crystal; space group; system; functional; remark; result
α-Al₂O₃ with a hydroxylated (11̄02) facet carrying terminal OH at 4.1 nm⁻² and bridged OH at 4.1 nm⁻²; -; "C atom (in C5H7O2; bonded to 3 H and C; one of 2 alike) of reacted acetylacetone (enol) (split into C5H7O2 (on Al) and H (on O)), coverage = 0.82/nm2"; PBEsol ΔSCF on r²SCAN+rVV10 geometries; other products may be lower; C 1s binding energy (referenced to the vacuum level of the adsorbate-free surface, calibrated to one measured line) 290.11 eV
bare Ir(111); -; reaction Cu(acac)2 → Cu(acac)* + acac* (dissociative adsorption), 1.02 nm² cell; rev-vdW-DF2//r²SCAN+rVV10; "r2SCAN+rVV10 missed its lab check on barriers; a higher saddle may lie on the way; a lower path may exist; crowded by its periodic images; the saddle covers only a later part of the step; the saddle covers only part of the step"; activation energy for the back reaction 0.24 eV
gas-phase dissociative ionization e⁻ + MnCp(CO)(PF3) → MnCp(CO) + PF3⁺ + 2 e⁻; -; -; r²SCAN-D4//ωB97X-D3(BJ); "not checked against measurements; a ground state's spin is unsure"; minimum energy thermochemically required for the reaction at 0 K 12.40 eV
C; Fd-3m; W on C's site at the Lomer edge dislocation, Burgers vector 1/2⟨110⟩, line along ⟨110⟩, glide plane (001), core structure: 5/7 ring, one defect per 10.1 Å of line; r²SCAN; the crystal between the cell's cores is strongly sheared; "shortest interatomic distance to W at the core in charge state 0 1.94 Å; Löwdin charge on W at the dislocation core in charge state 0 0.94 e; Hirshfeld magnetic moment of W at the dislocation core in charge state 0 1.42 Bohr magnetons; distance from the dislocation core center to the most stable site, q = 0 1.3 Å; excess Voronoi volume, in the undecorated dislocation core, of the lowest-energy site for defect charge 0 29.4 %"
a Ga vacancy near the interface of HfO2 on GaAs(110); -; 3.3 Å into the GaAs from interface 2, the lower (110) face of GaAs against HfO2, at a site bonded to 4 As; HSE06; "one site in one model; a metastable level; a broken-symmetry spin state; this method missed its lab check; includes rebonding"; "position of the vertical 0 → -1 level above the top of the valence band of GaAs 0.74 eV; Franck-Condon relaxation energy in charge state -1 after the vertical transition from 0 0.60 eV; ΔQ (0/-1) 7.8 amu^½ Å"
zinc-blende GaP; F-43m; F on P's site; HSE06; -; "F–Ga nearest-neighbour bond length for charge -2 1.84 Å; F off-site displacement, q = -2 1.32 Å"
SnO2; P42/mnm; rutile-type structure, in tension along [110], other stresses relaxed; r²SCAN; -; "transverse strain ε⊥ orthogonal to [001] and the load under an applied tensile strain of 1% 0.1 %; transverse strain ε⊥ orthogonal to [001] and the load under an applied tensile strain of 2.5% 0.3 %; transverse strain ε⊥ orthogonal to [001] and the load under an applied tensile strain of 5% 0.6 %; transverse strain ε⊥ orthogonal to [001] and the load under an applied tensile strain of 7.5% 0.9 %"
zinc-blende gallium(III) arsenide; F4̄3m, no. 216; As antisite on the Ga site complexed with a Ga antisite on the As site, charge +1, spin 1/2, about Cs symmetry, nucleus: As with 3 As at 2.47 Å and 1 Ga at 2.52 Å, part of the defect, 2.52 Å from the atom with the most spin; DD-PBE0 on HSE06 geometries; "probably depends on the cell's size; sensitive to the k-mesh"; "eQV_zz/h at the ⁷⁵As nucleus -113 MHz; Voronoi spin population of the atom 0.005 electrons"
the reaction SiH3CH3* → SiH2CH3* + H* on Si-terminated C54-TiSi2(111) precovered with 5.9 I per nm²; -; 1.36 nm² cell; r²SCAN+rVV10//rev-vdW-DF2; "not checked against measurements; the surface itself rearranges; the layer has a lower arrangement that the search missed"; surface reaction energy ΔE, each adsorbate in its own cell -0.10 eV
rhombohedral perovskite LAO; -; Al-site Fe, ground-state configuration in each charge state; DD-r²SCAN; "rough, as the host's stress is far from linear; the spin is unsure; not checked against measurements"; "dε(+1/0)/dP, referenced to the VBM 42 meV/GPa; pressure coefficient of the (+1/0) transition level relative to the conduction band, as depth below the CBM -50 meV/GPa"
palladium monosilicide; Pnma, no. 62; substrate-free layer, 0.61 nm thick, parallel to the (001) plane, 8-atomic-layer slab, Si-terminated on both sides, unrelaxed spacing of 0.73 Å to the subsurface Pd layer; PBEsol on rescaled r²SCAN geometries; -; density of states at the Fermi level 0.435 states/(eV atom)
monoclinic hafnia; P2₁/c, no. 14; O-site N complexed with O-site N, O sites with 4 Hf ligands, mean bond length 2.20 Å, and 4 Hf ligands, mean bond length 2.20 Å, net spin moment 0 μB when the charge is 0 and 1 μB when it is -1, metastable geometry at charge 0; r²SCAN + one-dimensional multiphonon theory with HSE06 coupling; "one charge is never the lowest (negative U); a lower electronic state was found; the carrier changes its orbital on the way; from an extrapolated curve; other routes probably dominate; such values missed their lab check badly, and real capture can be far faster"; electron capture cross section by direct multiphonon emission at 300 K for the defect in charge state 0 4.4e-19 cm²